DFT results

PBEsol gives Bi4In4CdS (No. 160) a volume per atom of 35.3 Å³/atom.

r2SCAN+rVV10 predicts that Sn2S2SeTe (No. 156) has an enthalpy of formation of -0.40 eV per atom.

LDA gives AuRhO2 (P63/mmc) a theoretical E_gap of 0.34 eV.

MS2 gives AuSrBaAs (No. 216) a volume per atom of 29.3 Å³/atom.

HISS predicts that Zn2Cd3SSe4 (No. 160) has a volume per atom of 25.4 Å³/atom.

r²SCAN predicts that WTaHf2C4 (No. 139) has a theoretical E_gap of 0.00 eV.

PBEsol predicts that Zn3MgSi4As8 (No. 1) (remark: doubtful) has an electron effective mass of 0.30 m₀.

r²SCAN gives Mg4SeTe3 (No. 6) a volume per atom of 31.8 Å³/atom.

HSE06 gives HfIrSn (F-43m) a second-order elastic constant C44 of 36.85 GPa, a polycrystalline Poisson's ratio ν (Hill average) of 0.373, an aggregate compressional wave velocity VP of 4.127 km s⁻¹, a polycrystalline shear wave velocity of 1.857 km s⁻¹ and a θD from elastic constants of 225.7 K.

PET-OMAD-S (machine-learned potential) predicts that ZnZr3 (No. 223) has a shear modulus (VRH average) of 43.29 GPa, a Young's modulus (Voigt–Reuss–Hill average) of 113.4 GPa, a second-order elastic constant C11 of 184.8 GPa, a second-order elastic constant C12 of 56.33 GPa, a second-order elastic constant C44 of 33.09 GPa and a polycrystalline Poisson's ratio ν (Hill average) of 0.309.

HSE06 gives elpasolite AlLiK2H6 a theoretical E_gap of 3.51 eV.

LDA gives In4BAs2PSb2 (Cm) (-0.8% biaxial strain in the (001) plane) an E(ε) − E(0) of 1.136 meV per atom and an average in-plane stress (tensile positive) of -0.889 GPa.

PBEsol gives TlBaLiSb2 (No. 119) an electronic density of states near the Fermi level (within about 0.2 eV) of 0.204 states/eV per atom, a shear modulus (VRH average) of 10.43 GPa, a Young's modulus (Voigt–Reuss–Hill average) of 28.46 GPa, a second-order elastic constant C11 of 53.59 GPa, a second-order elastic constant C12 of 15.93 GPa and a second-order elastic constant C13 of 29.60 GPa.

MACE-MPA-0 (machine-learned potential) predicts that Al4NbEr (No. 216) has a shear modulus (VRH average) of 81.24 GPa, a Young's modulus (Voigt–Reuss–Hill average) of 200.5 GPa, a second-order elastic constant C11 of 228.7 GPa, a second-order elastic constant C12 of 73.96 GPa, a second-order elastic constant C44 of 83.91 GPa and a polycrystalline Poisson's ratio ν (Hill average) of 0.234.

AM05 predicts that ZnMg3Te4 (No. 215) has a lowest ω_opt(Γ) (< 0 if imaginary) of 53.17 cm^-1, a relative permittivity εr (electronic contribution, averaged over directions) of 6.184, a directionally averaged long-wavelength refractive index of 2.487 and a birefringence n∥ − n⊥ relative to the optic axis of 0.000.

HSE06 gives CdZnHgSe3 (No. 9) (+1% uniaxial strain along [010]) a lowest ω_opt(Γ) (< 0 if imaginary) of 30.37 cm^-1.

LDA gives Ag2CdSnS4 (I-42m) (remark: doubtful: the gap is so narrow that the bands may be crossed or inverted) a theoretical E_gap of 0.04 eV.

PET-MAD-S 1.6 (machine-learned potential) gives CdHg3S4 (P-43m) (on the lattice of MgHg3S4) (remark: without LO-TO splitting) a highest Γ-point phonon frequency of 281 cm^-1.

PET-OMat-S (machine-learned potential) predicts that NiCoRuW (No. 47) has a shear modulus (VRH average) of 125.4 GPa, a Young's modulus (Voigt–Reuss–Hill average) of 323.2 GPa, a polycrystalline Poisson's ratio ν (Hill average) of 0.289, an aggregate compressional wave velocity VP of 5.664 km s⁻¹, a polycrystalline shear wave velocity of 3.088 km s⁻¹ and a θD from elastic constants of 439.4 K.

PET-MAD-S 1.6+D3(BJ) (machine-learned potential) predicts that InAgCl4 (No. 82) has a lowest ω_opt(Γ) (< 0 if imaginary) of 37.71 cm^-1.

r²SCAN predicts that Ga7Sb5As2 (No. 160) (at 1 GPa) (remark: without LO-TO splitting) has a highest Γ-point phonon frequency of 260 cm^-1.

r²SCAN gives SnCdRhRu (No. 216) (on the lattice of RuRhZnSn) an avg. NN distance rNN of 2.683 Å and an average distance from the Cd site to its 8 nearest neighbors of 2.683 Å.

r2SCAN0 predicts that chalcopyrite InCuSe2 has a theoretical E_gap of 1.57 eV. In experiments on it, the band gap is 1.05 eV (chalcopyrite).

LDA predicts that ZrScSb (P4/nmm) (remark: doubtful: it includes the strain energy of another functional's geometry) has a mixing enthalpy with respect to P4/nmm Sc2Sb and P4/nmm Zr2Sb of 51.15 meV per atom.